crystal & case & theory & remark & result \\
\hline
ZrO$_2$ in the amorphous state & reaction Zr-O + CH3OH → Zr-OCH3 + H-O of one molecule with one Zr-O bond, low-product bond of 2.18 Å, the attacked Zr in 6-fold O coordination, the leaving O in 4-fold Zr coordination at 100°, 103° and 106° to the bond & r²SCAN on r²SCAN+rVV10 geometries & barely checked against measurements; a learned potential made the glass; other bonds change too; probably about 0.2 eV too low, to judge by coupled cluster on molecules; the search is unsure in glasses with a metal; the attacked bond doesn't fully break & transition-state energy (relative to the free gas and the empty glass) 2.28 eV; activation barrier (from the molecule's lowest state beside the bond) 1.43 eV \\
Si$_{28}$B$_6$P$_4$O$_{75}$ glass (a borophosphosilicate with Si, B and P in the atomic proportions 14:3:2) & reaction Si-O + HCl → Si-Cl + H-O of one molecule with one Si-O bond, lowest identified by screening such bonds & rev-vdW-DF2 on r²SCAN+rVV10 geometries & barely checked against measurements; the glass is a bond-switching model; probably about 0.2 eV too low, to judge by coupled cluster on molecules; a higher saddle may lie on the way & transition-state energy (relative to the free gas and the empty glass) 0.71 eV \\
Si(110):H (1 H per top Si) & etch step (*Si)(*SiH)2Si• + FNO(g) → (*Si)(*SiH)2SiF + NO(g) (the dangling bond taking F from FNO), simulation box with 1.25 nm² in-plane area & r²SCAN+rVV10 & this method missed its lab check on barriers; other bonds change too; semilocal DFT tends to lower or remove radicals' barriers & transition-state energy (relative to the separated reactants) -1.17 eV \\
amorphous ZnSnO3 & reaction Zn-O + H2O → Zn-OH + H-O of one molecule with one Zn-O bond, at one 2.06 Å bond picked as typical, with the attacked Zn bonded to 5 O, and the leaving O to 2 Sn and 2 Zn at angles of 104°, 109° and 110° to the bond & rev-vdW-DF2 on r²SCAN+rVV10 geometries & barely checked against measurements; a learned potential made the glass; other bonds change too; probably about 0.2 eV too low, to judge by coupled cluster on molecules; the search is unsure in glasses with a metal; the highest of 2 saddles; the H passes by way of another atom; the energy may include a settling of the glass; a higher saddle may lie on the way & transition-state energy (relative to the free gas and the empty glass) 1.56 eV \\
amorphous Si$_3$N$_4$ surface terminated with 4.3 NH$_2$ and 4.3 NH per nm² & etch step (*N)2(*NH)SiF + HF(g) + HF(g) → (*N)2SiF2 + *NH2 + HF(g) (HF breaking the Si-N back bond (to *NH), with a second HF as the proton's relay), at the silicon atom that originally has one 1.61 Å Si-F bond and 1.70, 1.78 and 1.82 Å Si-N bonds, losing the 1.70 Å bond, 1.16 nm² per cell & rev-vdW-DF2//r²SCAN+rVV10 & r2SCAN+rVV10 missed its lab check on barriers; a higher saddle may lie on the way; its edge-sharing tetrahedra may be unusually reactive; one patch of a glass that a learned potential made; one site of one small amorphous model; the path runs on past a lower adduct; the saddle covers only a later part of the step; the surface is metastable, as it has a lower form & transition-state energy (relative to the separated reactants) 0.66 eV \\
SnO$_2$ in the amorphous state & reaction Sn-O + H2 → Sn-H + H-O of one molecule with one Sn-O bond, for one 2.05 Å Sn–O bond chosen for its low-energy transition state, attacked Sn coordinated by 5 O, leaving O by 3 Sn, Sn–O–Sn angles 102° and 131° to that bond & r²SCAN+rVV10 & barely checked against measurements; a learned potential made the glass; other bonds change too; probably about 0.2 eV too low, to judge by coupled cluster on molecules; the search is unsure in glasses with a metal; reducing the cations instead may be far more favourable; the H passes by way of another atom; the attacked bond doesn't fully break & transition-state energy (relative to the free gas and the empty glass) 0.49 eV; activation barrier (from the molecule's lowest state beside the bond) 0.14 eV \\
silicon (amorphous, hydrogenated, 10 at.% H, cell formula H$_{12}$Si$_{108}$) & reaction Si-Si + H2S → Si-SH + H-Si of one molecule with one Si-Si bond, one scissile bond of 2.39 Å, chosen for a low-energy TS, Si under attack linked to 4 Si, leaving-group Si linked to 4 Si at 94°, 120° and 124° to the scissile bond & rev-vdW-DF2 on r²SCAN+rVV10 geometries & barely checked against measurements; a learned potential made the glass; other bonds change too; some cells of the glass have a lower form; probably about 0.2 eV too low, to judge by coupled cluster on molecules & transition-state energy (relative to the free gas and the empty glass) 0.69 eV \\
amorphous SiC:H dielectric whose H atomic fraction is 42% (represented by Si$_{40}$C$_{44}$H$_{60}$) & reaction Si-Si + HBr → Si-Br + H-Si of one molecule with one Si-Si bond, at one 2.39 Å bond picked for a low transition state, for a low product and as typical, with the attacked Si bonded to 2 C and 2 Si, and the leaving Si to 1 H, 2 C and 1 Si at angles of 98°, 116° and 116° to the bond & PBE0-D3(BJ) on r²SCAN+rVV10 geometries & barely checked against measurements; the glass is a bond-switching model; probably about 0.2 eV too low, to judge by coupled cluster on molecules & transition-state energy (relative to the free gas and the empty glass) 1.25 eV; activation barrier (from the molecule's lowest state beside the bond) 1.03 eV \\
hydroxylated (101) surface of α-cristobalite SiO$_2$, 4.9 OH nm⁻², all single silanols & reaction O-Ti(C5H5)(NMe2)2* + O3 → O-Ti(NMe2)2(C5H5O3)* (oxidant's insertion; following O-H* + TiCp(NMe2)3 → O-Ti(C5H5)(NMe2)2* + HNMe2; the grafted Ti is bonded to one O of the surface), slab model with a 1.63 nm² lateral cell & RPBE//r²SCAN+rVV10 & not checked against measurements; a higher saddle may lie on the way; one determinant describes ozone poorly & transition-state energy (relative to the separated reactants) 0.31 eV; reverse barrier 0.48 eV \\
Si$_{0.5}$Ge$_{0.5}$(100)-2×1 capped with one Cl per dimer atom & etch step Cl(g) → Cl (on its neighbour Si), with none of the surface's bonds parted (the first reaction of Cl• near the Si-Si back bond of (*Ge)(*GeCl)(*Si)SiCl), periodic surface cell, 1.22 nm² in area & rev-vdW-DF2//r²SCAN+rVV10 & r2SCAN+rVV10 missed its lab check on barriers; another bond may react more easily; its electronic state is in doubt; one random arrangement of the alloy; semilocal DFT tends to lower or remove radicals' barriers; the etchant has already bound at the start; the saddle may be that of another motion; without the halogen atom's spin-orbit coupling & transition-state energy (relative to the separated reactants) -1.70 eV \\
amorphous WO3 & reaction W-O + H2S → W-SH + H-O of one molecule with one W-O bond, at one 1.7 Å bond picked for a low product, with the attacked W bonded to 4 O, and the leaving O to 1 W & r²SCAN on r²SCAN+rVV10 geometries & barely checked against measurements; a learned potential made the glass; its cells are open ones, with large voids; probably about 0.2 eV too low, to judge by coupled cluster on molecules; the search is unsure in glasses with a metal; the attacked bond doesn't fully break & transition-state energy (relative to the free gas and the empty glass) 0.61 eV \\
amorphous silicon oxycarbide with 9% C and no H (modelled as Si42C10O64) & reaction Si-O + H2S → Si-SH + H-O of one molecule with one Si-O bond, at one 1.66 Å bond picked as typical, with the attacked Si bonded to 3 O and 1 C, and the leaving O to 2 Si at an angle of 129° to the bond & rev-vdW-DF2 on r²SCAN+rVV10 geometries & barely checked against measurements; the glass is a bond-switching model; probably about 0.2 eV too low, to judge by coupled cluster on molecules; a higher saddle may lie on the way & transition-state energy (relative to the free gas and the empty glass) 2.41 eV; activation barrier (from the molecule's lowest state beside the bond) 2.83 eV \\
HfSiO$_4$ in the amorphous state & reaction Si-O + HBr → Si-Br + H-O of one molecule with one Si-O bond, one site selected for a low-lying transition state and product, d(Si–O) = 1.6 Å, ∠Si–O–Si = 130°, attacked Si with 4 O neighbors, leaving O with 2 Si & r²SCAN+rVV10 & barely checked against measurements; a learned potential made the glass; other bonds change too; probably about 0.2 eV too low, to judge by coupled cluster on molecules; the search is unsure in glasses with a metal; the highest of 2 saddles; the attacked bond doesn't fully break; a higher saddle may lie on the way & transition-state energy (relative to the free gas and the empty glass) 0.48 eV \\
fluorosilicate glass (SiOF) with 7% F (modelled as Si36F8O68) & reaction Si-F + H2S → Si-SH + HF of one molecule with one Si-F bond, at one 1.58 Å bond picked for a low transition state, with the attacked Si bonded to 1 F and 3 O, and the leaving F to 1 Si & PBE0-D3(BJ) on r²SCAN+rVV10 geometries & barely checked against measurements; the glass is a bond-switching model; probably about 0.2 eV too low, to judge by coupled cluster on molecules & transition-state energy (relative to the free gas and the empty glass) 1.56 eV; activation barrier (from the molecule's lowest state beside the bond) 2.07 eV \\
GeSe$_2$ in the amorphous state & reaction Ge-Se + H2S → Ge-SH + H-Se of one molecule with one Ge-Se bond, single reaction site picked for a low TS: breaking bond 2.4 Å, first shell of attacked Ge 4 Se, first shell of leaving Se 2 Ge, angle at leaving atom 81° & r²SCAN on r²SCAN+rVV10 geometries & barely checked against measurements; a learned potential made the glass; probably about 0.2 eV too low, to judge by coupled cluster on molecules & transition-state energy (relative to the free gas and the empty glass) 0.92 eV; activation barrier (from the molecule's lowest state beside the bond) 1.07 eV \\
a-SiOₓ (x = 1.75, Si$_{40}$O$_{70}$ model) & reaction Si-O + HCl → Si-Cl + H-O of one molecule with one Si-O bond, averaged over 3 representative bonds & r²SCAN+rVV10 & barely checked against measurements; the glass is a bond-switching model; probably about 0.2 eV too low, to judge by coupled cluster on molecules & transition-state energy (relative to the free gas and the empty glass) 1.72 eV; activation barrier (from the molecule's lowest state beside the bond) 1.60 eV \\
amorphous Na2Si2O5 & reaction Na-O + NH3 → Na-NH2 + H-O of one molecule with one Na-O bond, at one 2.2 Å bond picked for a low transition state and for a low product, with the attacked Na bonded to 3 O, and the leaving O to 1 Si and 2 Na at angles of 87° and 145° to the bond & r²SCAN on r²SCAN+rVV10 geometries & barely checked against measurements; a learned potential made the glass; other bonds change too; probably about 0.2 eV too low, to judge by coupled cluster on molecules; the search is unsure in glasses with a metal; includes a lasting rearrangement of the glass & transition-state energy (relative to the free gas and the empty glass) 0.57 eV \\
TeO$_2$ in the amorphous state & reaction Te-O + NH3 → Te-NH2 + H-O of one molecule with one Te-O bond, averaged over 3 representative bonds & PBE0-D3(BJ) on r²SCAN+rVV10 geometries & barely checked against measurements; a learned potential made the glass; probably about 0.2 eV too low, to judge by coupled cluster on molecules; many such bonds gave no path; at some sites the attacked bond doesn't fully break; at some sites a higher saddle may lie on the way & transition-state energy (relative to the free gas and the empty glass) 1.53 eV \\
(111) surface of germanium with one H atop every top-layer Ge atom & etch step (*Ge)SiBr3 + Br(g) → *Ge• + SiBr4(g) (Br• breaking the last Si-Ge back bond, from the Si side), periodic surface cell, 1.25 nm² in area & rev-vdW-DF2//r²SCAN+rVV10 & r2SCAN+rVV10 missed its lab check on barriers; a barrierless path may exist; its electronic state is in doubt; semilocal DFT tends to lower or remove radicals' barriers; without the halogen atom's spin-orbit coupling & transition-state energy (relative to the separated reactants) -0.39 eV \\
Ta$_3$N$_5$ in the amorphous state & reaction Ta-N + H2 → Ta-H + H-N of one molecule with one Ta-N bond, one 2.2 Å bond, chosen for its low-lying saddle point, between the attacked Ta (bonded to 6 N) and the leaving N (bonded to 4 Ta, at 96°, 98° and 160° to the bond) & PBE0-D3(BJ) on r²SCAN+rVV10 geometries & barely checked against measurements; a learned potential made the glass; probably about 0.2 eV too low, to judge by coupled cluster on molecules; the search is unsure in glasses with a metal; the attacked bond doesn't fully break & transition-state energy (relative to the free gas and the empty glass) 0.65 eV; activation barrier (from the molecule's lowest state beside the bond) 0.39 eV \\
Si$_2$N$_2$O in the amorphous state & reaction Si-N + H2S → Si-SH + H-N of one molecule with one Si-N bond, for a single 1.72 Å bond selected for its low transition-state energy, attacked Si coordinated by 1 O and 3 N, leaving N by 3 Si at 87° and 122° to that bond & r²SCAN+rVV10 & barely checked against measurements; a learned potential made the glass; probably about 0.2 eV too low, to judge by coupled cluster on molecules; the attacked bond doesn't fully break & transition-state energy (relative to the free gas and the empty glass) 1.17 eV; activation barrier (from the molecule's lowest state beside the bond) 0.86 eV \\
amorphous Al3O3N & reaction Al-N + H2 → Al-H + H-N of one molecule with one Al-N bond, at one 1.93 Å bond picked for a low product, with the attacked Al bonded to 2 O and 2 N, and the leaving N to 4 Al at angles of 100°, 107° and 107° to the bond & PBE0-D3(BJ) on r²SCAN+rVV10 geometries & barely checked against measurements; a learned potential made the glass; other bonds change too; probably about 0.2 eV too low, to judge by coupled cluster on molecules; the search is unsure in glasses with a metal & transition-state energy (relative to the free gas and the empty glass) 2.33 eV; activation barrier (from the molecule's lowest state beside the bond) 1.16 eV \\
fluorinated monoclinic HfO$_2$($\bar{1}$11) surface at a F coverage of 18.3 nm⁻² & ligand transfer F* + TiCl4 → Cl* + TiFCl3, which hands Cl to a top Hf atom (originally bonded to 5 F and 3 O; already with 2 Cl in place of as many F; already 2.8 Å from its original site), periodic surface cell, 1.31 nm² in area & r²SCAN+rVV10 & this method missed its lab check on barriers; a higher saddle may lie on the way; a lower path may exist; the barrier may be largely the molecule's release from another site; the starting surface has a lower form; the surface is metastable, as it has a lower form & transition-state energy (relative to the separated reactants) 0.42 eV; reverse barrier (from an intermediate) 0.07 eV \\
Si$_{52}$N$_{56}$H$_{16}$ supercell representing Si-rich amorphous SiN:H with 13 at% H & reaction Si-Si + H2 → Si-H + H-Si of one molecule with one Si-Si bond, attack at Si bearing 2 N and 2 Si, leaving Si bearing 1 N and 3 Si at 109°, 112° and 126° to the reacting bond, one 2.6 Å bond chosen for low transition-state energy & r²SCAN+rVV10 & barely checked against measurements; the glass is a bond-switching model; other bonds change too; probably about 0.2 eV too low, to judge by coupled cluster on molecules & transition-state energy (relative to the free gas and the empty glass) 1.35 eV; activation barrier (from the molecule's lowest state beside the bond) 1.46 eV \\